According to optB88-vdW//rev-vdW-DF2, CCHCHCHC(ads) on RhAl(110) with Al/Rh termination (remark: the same calculation in rev-vdW-DF2 missed its lab check) has a formation energy w.r.t. CH4(g) + H2(g) of 6.46 eV. According to BEEF-vdW on rev-vdW-DF2 geometries, an ordered monolayer of the phosphonic acid C12H24F3O3P (R-PO(OH)2 → RPO3H* + H*, R = 12,12,12-trifluorododecyl, H* on a surface anion) on Al2O3(0001) (α phase, clean surface) (2-molecule cell, 3.41 molecules/nm²) (remark: this kind of calculation missed its lab check; such changes were mostly too negative; protons moved, so the layer isn't quite the equation's product; includes a rearrangement of the surface) has a coating-induced work function change Δφ from the vacuum level shift under flat-band conditions of 0.27 eV. According to HSE06 on r2SCAN+rVV10 geometries, layered hexagonal GaN with Si donors on 18.8% of the cation sublattice and compensating metal-site vacancies on 6.25% of it, flat layers imposed (zero pressure, one Ga36Si9N48 SQS) (remark: this method missed its lab check) has a computed band gap Eg (counting any defect levels) of 2.92 eV. At the HSE06 ΔSCF on HSE06+D3(BJ) geometries level, a B atom (bonded to 3 N at 1.44 Å; 1.8 Å into the h-BN from the interface) in a stack of h-BN on monolayer WSe2 (remark: atoms' shifts narrowly missed their lab check; one small model of the interface) shows a core-level B 1s binding-energy shift (relative to the mean line inside the h-BN) of -0.08 eV. According to PBE0-D3(BJ)//ωB97X-D3(BJ), the gas-phase reaction HfCpCl3 + Si(OH)2(OSiH3)2 → Hf(OSi(OH)(OSiH3)2)Cl3 + CpH (second reactant: a molecular model of a geminal silanol; surface modeled: silica) (remark: not checked against measurements; another of the model's groups binds in the highest saddle, which may lie too low; part of the path wasn't followed, so the barrier may be higher) has an enthalpy of the singlet transition state relative to the separated reactants at 298 K of 34.9 kJ mol⁻¹. At the LC-ωPBE-D3(BJ)/SMD//B3LYP-D4 with no outer waters level, the aqueous conversion of [Ge(H3SiO4)(OH)3] (tetrahedral, singlet, ligand bound by 1 O, protonated at O ×3) to [Ge(H3SiO4)(OH)3(H2O)] (trigonal bipyramidal, singlet, ligand bound by 1 O, protonated at O ×3) (balanced by liquid water; ligand, in any protonation state: silicate) (remark: not checked against measurements) shows a standard Gibbs energy difference (products − reactants) at 25 °C of 25.9 kJ mol⁻¹. At the r2SCAN+rVV10 level, the P21/c monoclinic phase of HfO2 with Dy dopants at 12.5% of cation sites and charge-neutralizing O vacancies at 3.12% of sites (zero pressure, one Hf28Dy4O62 SQS) shows a one third of the trace of the static dielectric tensor at fixed strain of 17.2, a lowest eigenvalue of the clamped static dielectric tensor of 14.8, a second-largest principal static permittivity at constant strain of 17.6 and a largest principal static dielectric constant at fixed strain of 19.1. At the RPBE//rev-vdW-DF2 level, the formation of MoOBr2* and OH* from MoO(OH)Br2* on (10-11)-oriented hexagonal MoSi2 with a terminating Si layer (remark: this method puts whole depositions too far uphill) shows a ΔE_rxn (species adsorbed separately) of -0.83 eV. According to r2SCAN, an O atom (bonded to 3 In and 1 Zn; 3.07 Å from the defect) at an O vacancy holding two H (charge +2; as one H on metal and a hydroxyl; the missing O was bonded to 4 In; nearest metals In at 2.0 Å, In at 2.1 Å, In at 2.4 Å, In at 2.6 Å and In at 3.5 Å) in amorphous In-Zn oxide (In:Zn = 1:1) (remark: such values missed their lab check; a learned potential made the glass) has a ¹⁷O quadrupolar coupling constant C_Q of 2.80 MHz and an electric field gradient asymmetry parameter of 0.44. According to r2SCAN, a Ga vacancy containing 3 extra H near the interface of an amorphous Al2O3 film on amorphous InGaZnO4 (distance from interface 1 into the amorphous InGaZnO4: 0.4 Å) (remark: one site in one model; includes a wider rearrangement of the stack; not checked against measurements) has an Eb (positive = bound) vs. 3 isolated interstitial H atoms 4.7 Å into a-InGaZnO4, EF at the VBM of a-InGaZnO4 of -0.98 eV, an E_bind (>0 if bound) with respect to 3 separate H_i at 4.7 Å inside a-InGaZnO4, EF at the a-InGaZnO4 mid-gap of 0.40 eV and a binding energy of 3 H atoms relative to separate interstitials 4.7 Å into amorphous InGaZnO4 (positive if bound), Fermi level at the amorphous InGaZnO4 conduction-band edge of 1.60 eV. According to r2SCAN, an unsupported 0.68-nm-thick nanosheet with (110) faces, made of iridium in Fm-3m (slab of 5 atomic layers, ordered H adlayer (9.5 atoms/nm²) on the top surface, 300 K, transport along [1-10], projected onto atomic spheres) (remark: magnetic here, unlike the bulk, perhaps spuriously; functionals differ widely on its moments) has a G_ads/G_total (ballistic, adsorbed H) of 0.3 %, a fraction of the ballistic conductance carried by layer 1 from the top of 21.9 %, a fraction of the ballistic conductance carried by layer 2 from the top of 21.6 %, a fraction of the ballistic conductance carried by layer 3 from the top of 14.3 %, a fraction of the ballistic conductance carried by layer 4 from the top of 18.6 % and a fraction of the ballistic conductance carried by layer 5 from the top of 23.3 %. At the r2SCAN+rVV10 level, the coincidence interface of Al(111) with Al2-terminated α-Al2O3(0001) (matched at 3:1 surface cells, rotated by 30°, Al2O3 strained by 2.8% and 2.8%) (remark: not checked against measurements; an idealized interface; the interface's composition is only metastable) shows a W_sep, cleavage plane in Al behind its interfacial layer of 1.97 J/m2. According to ωB97M-V/SMD//B3LYP-D4, Si(GeH3)(OH)2–GeH3 + H2O (aqueous Si–Ge cleavage, SiGe cluster model) (associative reaction in pure water with 3 more waters included explicitly) (remark: this method missed its lab check) has an electronic energy of the exit-channel complex relative to the separated-reactant asymptote of -125.1 kJ mol⁻¹. According to BEEF-vdW on rescaled rev-vdW-DF2 geometries, a single Sb-for-Si substitution in the terminating Si plane of NiSi2(111) (remark: the same calculation in rev-vdW-DF2 missed its lab check on pure metals) has an E_subst for Sb replacing Si, with μ(Sb) = E(SbH3, gas) − (3/2)E(H2, gas) and μ(Si) = E(solid Si) per atom of -1.74 eV and an E_segr from a like site at 4.6 Å depth to this site (negative if exothermic) of -2.15 eV. According to r2SCAN+rVV10 on rescaled rev-vdW-DF2 geometries, one fluorine atom incorporated substitutionally on the titanium sublattice 4.5 Å beneath the C49-TiSi2(021) surface terminated by silicon (axes a < c < b, F relaxes off the site) (remark: the same calculation in rev-vdW-DF2 missed its lab check on pure metals; the real surface would probably be partly covered by its own adatoms) has a substitution energy of F for Ti (F referenced to gas-phase HF minus ½ H2, Ti to solid Ti) of 4.32 eV. According to ωB97X-D3(BJ), gaseous Fe(C6H6)⁻ (quartet, anion of: (benzene)iron) (remark: a ground state's spin is unsure) has a zero-point energy of 2.713 eV. According to r2SCAN+rVV10//rev-vdW-DF2, SiHCH3(a) → SiCH3(a) + H(a) on the Si-terminated (10-12) face of NbSi2 (remark: not checked against measurements) has a ΔE_rxn (species adsorbed separately) of -0.43 eV. According to RPBE-D3//r2SCAN+rVV10, H2O adsorbed on α-quartz SiO2(10-10) with 7.6 vicinal silanols per nm² (coverage 0.76 per nm², intact) (remark: the same calculation in r2SCAN+rVV10 missed its lab check) has an adsorbate binding energy Eb (more negative = stronger binding) of -0.50 eV. At the r2SCAN level, an In atom (bonded to 5 O at 2.08 to 2.24 Å) in low-density amorphous InGaZnO4 (4.75 g/cm³) (non-defective cell, melt-quench realization 6) (remark: such values missed their lab check, which had only other elements; a learned potential made the glass) shows a C_Q (e²qQ/h) of ¹¹⁵In of 141 MHz and an electric field gradient asymmetry parameter of 0.55. At the r2SCAN+rVV10 level, tetragonal La:ZrO2 (space group P42/nmc) with 6.25% La on the cation sublattice, 1.56% compensating vacancies on the O sublattice and sequential dopant filling of adjacent cation layers perpendicular to the polar phase's c axis (fully relaxed Zr30La2O63 supercell) (remark: not checked against measurements) shows a Hill bulk modulus, BH of 187 GPa and a shear modulus (Voigt–Reuss–Hill average) of 74 GPa. According to r2SCAN-D4//ωB97X-D3(BJ), the gas-phase protolysis NiCp2 + HCOOH → Ni(HCOO)Cp + CpH (remark: the same calculation in ωB97M-V missed its lab check on activation energies) has an enthalpy of activation at 298 K (triplet pathway, from separated reactants) of 46.6 kJ mol⁻¹. According to LDA, wurtzite-type GaN with boron substituted on 4.17% of the cation sites ((0001) layer biaxially strained by +2%, one Ga46B2N48 quasirandom cell, no configurational averaging) (remark: not checked against measurements) has a kt^2 of 2.7 %. At the scalar-relativistic CCSD(T) level, a single gas-phase pair of neutral He and Be atoms (lowest-lying state found, measured from the free-atom dissociation limit) (remark: not checked against measurements) shows an E_int at R = 2 Å of 0.543 eV, an E_int at R = 2.2 Å of 0.340 eV, an E_int at R = 2.4 Å of 0.206 eV, an E_int at R = 2.6 Å of 0.120 eV, an E_int at R = 2.8 Å of 0.068 eV and an E_int at R = 3 Å of 0.037 eV. At the ωB97M-V//ωB97X-D3(BJ) level, gaseous ReOF3 (name: trifluorooxorhenium) (remark: the singlet is spin-contaminated, so the true gap may differ much) shows an electronic energy of the singlet state with respect to the triplet state of 0.21 eV. According to LC-ωPBE-D3(BJ)/SMD//B3LYP-D4, the aqueous cleavage of the Ge-O bond of Ge(OH)3-OSiH3 (a cluster model of SiGe's oxide) by two HF (associative route in 1 M pre-associated etchant with 3 extra explicit solvent waters) (remark: this method missed its lab check) has a ΔG(INT3, adduct) vs. separated reactants at 25 °C of 25.9 kJ mol⁻¹, a TS4 Gibbs energy ΔG referenced to the separate reactants at 25 °C (transfer of hydrogen) of 37.0 kJ mol⁻¹, a ΔG for forming the fourth intermediate, an adduct, from the isolated reactants at 25 °C of 28.6 kJ mol⁻¹, a ΔG(TS5, Ge-O breaking) at 25 °C relative to separated reactants of 37.7 kJ mol⁻¹ and a Gibbs free energy change from the separated reactants to the product complex at 25 °C of 11.4 kJ mol⁻¹. According to B3LYP-D4/C-PCM, the third intermediate in the aqueous cleavage of the Si-N bond of Si(NH2)3-NHSiH3 (a cluster model of silicon nitride) by water (helped by H3PO4) (3 further explicit waters, etchant at 1 mol/L, associative path; at this point: adduct) has a length of the Si–N bond to the leaving group of 1.729 Å, a new Si–O bond length of 1.665 Å and a bond angle between the newly attached and departing groups of 119 degrees. At the RPBE//rev-vdW-DF2 level, CH3F(ads) on IrAl(110) with Al/Ir termination (remark: the same calculation in rev-vdW-DF2 missed its lab check) shows an adsorption energy ΔE_ads (exothermic negative) of 0.10 eV and an energy of formation from CH4(g), HF(g) and H2(g) of 1.30 eV. According to transition-state theory on HSE06-D3(BJ)//r2SCAN+rVV10, the reaction Mo(CO)6 → MoC6O6(NH2)* (in which the surface's Si-N bond parts, with what it took from the surface in brackets) at a full inhibitor layer of 2,2,6,6-tetramethyl-3,5-heptanedione (enol) (bound by Hthd + NH2* → C11H19O2* + NH3; 1.7 per nm²) on amorphous Si3N4 with 4.3 NH2 and 4.3 NH per nm² (1.16 nm² cell, gas at 10 Pa) (remark: not checked against measurements; from a constrained structure, not a true saddle; its edge-sharing tetrahedra may be unusually reactive; one patch of a glass that a learned potential made; the final products' energy is unknown; the slab has a lower form; with estimated vibrations) has a log10(r_net / s⁻¹) per site at 150 °C, competing reactions neglected of -51.4, a log10(r_net / s⁻¹) per site at 250 °C, competing reactions neglected of -41.7 and a log10(r_net / s⁻¹) per site at 350 °C, competing reactions neglected of -35.0. At the transition-state theory on ωB97M-V//r2SCAN+rVV10 level, the reaction butanal → C4H8O* (in which its C bonds to the surface's O) on hydroxylated m-ZrO2(-111) slab carrying 4.5 bridging OH per nm² (1.33 nm² slab cell, gas phase at 10 Pa) (remark: r2SCAN+rVV10 missed its lab check on sticking probabilities; a higher saddle may lie on the way; includes a rearrangement of the surface; no saddle was found; the product can fall back, so it assumes a further step that takes 1 s) shows a log10(r_net / s⁻¹) per site at 150 °C, competing reactions neglected of 1.2, a log10(r_net / s⁻¹) per site at 250 °C, competing reactions neglected of -1.9, a log10(r_net / s⁻¹) per site at 350 °C, competing reactions neglected of -3.9 and a log10(r_net / s⁻¹) per site at 450 °C, competing reactions neglected of -5.4. At the ωB97M-V//ωB97X-D3(BJ) level, gaseous CrI (name: chromium monoiodide) shows a ΔE for cation relaxation from the neutral equilibrium structure of -0.02 eV. At the PBEsol level, monolayer MoTe2 with an adsorbed Rh_5 cluster (no reaction with the surface) (remark: the same calculation in r2SCAN+rVV10 missed its lab check; the flat form isn't level) shows an energy of the heaped or upright form less the flat-lying form of -0.55 eV. At the DLPNO-CCSD(T)/CBS//B3LYP-D4 plus ωB97M-V/SMD solvation level, the hydrolysis of the Si-H bond of SiH2(GeH3)-H (SiGe cluster model) in water (neat H₂O, direct path not via an adduct, 3 added explicit H₂O) (remark: this method missed its lab check) shows a Gibbs free energy barrier at 25 °C (largest rise from the reactants or any preceding minimum) of 145.2 kJ mol⁻¹ and a log₁₀(k_TST/s⁻¹) per bond (pure H₂O, 25 °C) of -12.6.